Compound  Space group  Theory  Remark  Result
triclinic La4As2O4S5  P1, No. 1  r²SCAN+rVV10  -  atomic volume 20.2 Å³ per atom
rhombohedral NbTiCdAgO6  R3, No. 146  HSE06  without LO-TO splitting  ω_max(Γ) 860 cm^-1